Crystal & Symmetry & Case & Theory & Remark & Cell spin magnetic moment [Bohr magnetons] & Largest local magnetic moment (spin contribution) [Bohr magnetons] \\
\hline
NbPO$_{5}$ & P4/nmm & $\mathrm{Si_{P}}$ center, on 1 of 4 sublattice sites & DFT (PBE) & doubtful & 0.000 & 0.000 \\
ilmenite-type MnNiO3 & R-3 & Mg substituting for Mn, 25% Mg & DFT (PBE) & not the ground state & 15 & 2.898 \\